At the r2SCAN+rVV10 with HSE06 band edges level, a missing Cd atom in ordered Hg0.25Cd0.75Se (Pmn2_1) (Wyckoff site 4b, x = 0.25, y = 0.67, z = 0.0) shows a number of singly occupied orbitals in the +2 charge state of 0.00, a number of singly occupied orbitals in the 0 charge state of 0.00, a number of singly occupied orbitals in the -1 charge state of 1 and a number of singly occupied orbitals in the -2 charge state of 0.00.
At the PBE0 level, the La-La pair (La_{Al}–La_{Al}) in α-Al2O3 shows a trap level E_t − E_v (2+/+) of 0.91 eV, a trap level E_t − E_v (+/0) of 1.44 eV and a trap level E_t − E_v (0/-) of 8.44 eV.
At the r2SCAN+rVV10 with HSE06 band edges level, a missing Se atom in Cd3SeS2 (Fdd2) (in the growth regime where the defect forms most readily) (remark: further charges may be stable) shows a defect formation energy E^f for a mid-gap Fermi level of 1.18 eV.
According to r2SCAN with HSE06 band edges, Na incorporated on the Zr sublattice in ordered Hf0.5Zr0.5O2 (P2_1) has a ZPL (e⁻ capture at q = -2) of 4.31 eV, a d_FC (electron capture, initial charge state -2) of 1.23 eV, a mean phonon energy of the q → q − 1 electron-capture transition with q = -2 of 55 meV, a Huang–Rhys factor (lower bound) for electron capture in the -2 charge state of 22.4, a classical NMP barrier (e⁻ capture, initial charge state -2) of 1.93 eV and a photoluminescence peak energy for radiative recombination of a conduction-band electron with the defect in charge state -2 of 3.08 eV.
At the DFT-r2SCAN level, the (10-11) surface of Co3GaGe2 (P6/mmm) (ending in half a plane of Co over Ge) shows a mean tensile surface stress (τ_11 + τ_22)/2 of 1.0 N/m.
According to DFT-r2SCAN, a (101) slab of CoIr (I4_1/amd) (terminated by Co over Ir) has an outward displacement of the outermost Co atoms relative to the slab centre of -0.16 Å.
According to DFT-HSE06, In vacancy in InAsSe3 (Cmc21) (remark: further charges may be stable) has a trap level E_t − E_v (3+/+) of 0.08 eV, a trap depth E_c − E_t (3+/+) of 1.14 eV, a trap level E_t − E_v (+/3-) of 0.56 eV and a trap depth E_c − E_t (+/3-) of 0.66 eV.
According to DFT-r2SCAN, a (111) slab of double perovskite Ba2ZnWO6 (terminated by a half layer of Zn over BaO3, from the bulk band edges) has a valence band maximum below the vacuum level of 4.79 eV.
At the r2SCAN+rVV10 with HSE06 band edges level, Mg vacancy in NiAs-type MgTe (P63/mmc) (in the growth that favours it most) shows a defect formation energy of the +2 charge state for E_F at the valence band edge of 1.38 eV, a defect formation energy of the +1 charge state for E_F at the valence band edge of 2.01 eV, a defect formation energy of the 0 charge state for E_F at the valence band edge of 2.08 eV and a defect formation energy of the -2 charge state for E_F at the valence band edge of 2.23 eV.
At the DFT-r2SCAN level, a (11-20) slab of BaZn(BO3)F (P-6) (terminated by O over BaZnBF, from the bulk band edges) shows a valence band maximum below the vacuum level of 6.65 eV.
According to DFT-r2SCAN, a neutral missing P atom in chalcopyrite MgGeP2 (at the P-rich extreme) has a defect formation energy without geometry optimisation of 2.72 eV and a ΔM_net of 1 μ_B.
At the r2SCAN+rVV10 level, a (10-14) slab of TlTmSe2 (R-3m) (terminated by Se over TlTm, from the bulk band edges) (remark: 4f levels left out) shows a valence band maximum below the vacuum level of 4.19 eV.